First-principles data

When AlP (F-43m) is measured, the band gap is 2.52 eV (0 K, indirect). At the GW (G₀W₀@r2SCAN) level, zinc blende AlP [F4̄3m] (start: r²SCAN) shows a calculated band gap E_g of 2.73 eV. At the r2SCAN+rVV10 level, CsBCl₄ [Pnma] shows a calculated minimum direct band gap of 6.20 eV. At the DFT-r2SCAN level, Tl2AgGaF6 [R-3m] shows a net magnetic moment μ of 0.00 μB per atom. According to DFT-r2SCAN, Cs₂NaTlH₆ [Fm3̄m] has a volume of 17.7 A^3/atom.